Calculations on K$_3$NaH$_2$O$_2$Cl$_2$ (Pm) with DFT-r2SCAN yield a cell volume per atom of 20 Å³/atom.